| formula | space group | theory | result |
|---|---|---|---|
| AgKS2O7 | P-1 | r²SCAN | electron density of states mass 0.68 m_e; effective density of conduction states at 300 K 1.4e+19 per cm³; distance to the next conduction band 1.88 eV; hole mass 3.3 m_e; hole density of states mass 12 m_e; effective density of valence states at 300 K 1.1e+21 per cm³ |
| In2Au2La | P4/nmm | r²SCAN | mean Bader charge (La) 1.64 e; mean Bader charge (Au) -1.15 e; mean Bader charge (In) 0.34 e |
| Co5Zr4Mg | P4/mmm | r²SCAN | interband ε2 (3 eV) 17; interband ε2 (5 eV) 11 |
| Y8Sb3Te4 | C2/m | r²SCAN+rVV10 | electrons per atom (filled shells, Y 4d) 2.1; band centre from the Fermi level (filled shells, Y 4d) -2.86 eV; electrons per atom (filled shells, Sb 5s) 1.5; band centre from the Fermi level (filled shells, Sb 5s) -9.96 eV; electrons per atom (filled shells, Sb 5p) 3.9; band centre from the Fermi level (filled shells, Sb 5p) -3.02 eV |
| NiZnSi2O6 | C2/c | r²SCAN+U shifted to the HSE06 gap | onset of direct absorption at 1 per μm 5.69 eV; computed onset above band gap 0.40 eV; onset of direct absorption at 10 per μm 6.17 eV; direct absorption at 589 nm 0.00 per μm; efficiency of an ideal solar cell 0.5 μm thick by direct absorption 0.0 % |
| GaPd9Nb2 | P4/mmm | r²SCAN | resistivity times mean free path along worst axis 24.9 ×10⁻¹⁶ Ω m² |
| ZnAu2Ba6 | Fmmm | r²SCAN+rVV10 | electrons per atom (filled shells, Ba 5p) 6.0; band centre from the Fermi level (filled shells, Ba 5p) -14.38 eV; electrons per atom (filled shells, Au 5d) 9.8; band centre from the Fermi level (filled shells, Au 5d) -4.54 eV; electrons per atom (filled shells, Zn 3d) 10; band centre from the Fermi level (filled shells, Zn 3d) -7.22 eV |
| CaTi3O13P3 | P21/m | r²SCAN+U | shear modulus 36.5 GPa; Young's modulus 96.4 GPa; Poisson ratio 0.32; density 3.24 g/cm³; hydrostatic bulk modulus 81.4 GPa; universal anisotropy index 1.9 |
| NbRbFr2Te4 | I-42m | HSE | computed band gap 1.88 eV |
| VInF6 | P-31c | r²SCAN+U | quadrupole coupling size (V) 10.2 MHz; highest NQR line (V) 2.19 MHz; field gradient Vzz (F) 10.8 ×10²¹ V/m²; field gradient's asymmetry (F) 0.16 |
| Pt9Ti2Sc | P4/mmm | r²SCAN | interband ε2 (0.5 eV) 20; interband ε2 (0.75 eV) 28; interband ε2 (1 eV) 38; interband ε2 (1.25 eV) 34; interband ε2 (1.5 eV) 29; interband ε2 (2 eV) 39 |
| Al12CrMg16 | R3m | r²SCAN | electrons per atom (filled shells, Cr 3d) 5.1; band centre from the Fermi level (filled shells, Cr 3d) -2.00 eV; electrons per atom (filled shells, Al 3p) 3.0; band centre from the Fermi level (filled shells, Al 3p) -3.23 eV |
| MnTaP | Pnma | r²SCAN | elastic constant (C44) 150 GPa; elastic constant (C55) 118 GPa; elastic constant (C66) 174 GPa |
| Al5Sc3O12 | Ia-3d | r²SCAN | nearest neighbours (Al–O) 1.75 Å; nearest neighbours (Sc–O) 2.22 Å |
| Ca3Si4 | P63/m | r²SCAN | electrons per atom (filled shells, Si 3p) 3.5; band centre from the valence band top (filled shells, Si 3p) -2.51 eV |
| Pt4Rh4Ru | I4/mmm | r²SCAN | states at Fermi level with spin-orbit coupling 1.33 per eV per atom; cohesive energy with spin-orbit coupling 5.33 eV/atom |
| Pd2AgTe3 | P-3m1 | r²SCAN | colour CIELAB (L*) 82; colour CIELAB (a*) 2; colour CIELAB (b*) -1; colour CIELAB (C*) 2 |
| Ba2MnO4 | Pnma | r²SCAN+U | distance to the next valence band of its spin 0.00 eV |
| Sc3Na4AsS8 | R-3m | r²SCAN | formation energy -1.66 eV/atom |
| Ga4NbTi2 | I4/mmm | r²SCAN | states at the Fermi level per eV per atom of its element (Ti 3d) 1.05; states at the Fermi level per eV per atom of its element (Nb 4d) 0.68; states at the Fermi level per eV per atom of its element (Ga 4s) 0.008; states at the Fermi level per eV per atom of its element (Ga 4p) 0.11 |
| Gd2GeWO8 | I-4 | r²SCAN | energy above hull 0.0 meV/atom; cohesive energy 6.47 eV/atom; density 7.83 g/cm³; formation energy with spin-orbit coupling -2.916 eV/atom |
| Al3NiAc4O12 | I4/mmm | r²SCAN+U | sizes of spin moments (with spin-orbit coupling, Ni) 1.06 μB |
| Pd4BaAs3 | P4/mmm | r²SCAN | colour CIELAB (L*) 80; colour CIELAB (a*) 0.00; colour CIELAB (b*) 20; colour CIELAB (C*) 20 |
| AlPt4Ni | Cmmm | r²SCAN | interband ε2 (0.5 eV) 72; interband ε2 (0.75 eV) 57; interband ε2 (1 eV) 52; interband ε2 (1.25 eV) 39; interband ε2 (1.5 eV) 33; interband ε2 (2 eV) 26 |